Simulation summary

* hexagonal CuKSe [P63/mmc, No. 194]: the learned potential PET-MAD height above the crystal of the lowest other structure found, in a learned potential at its own relaxed structures -11 meV per atom
* tetragonal Cs2NiO2 [I4/mmm, No. 139]: the learned potential PET-OMATPES height above the crystal of the lowest other structure found, in a learned potential at its own relaxed structures 35 meV per atom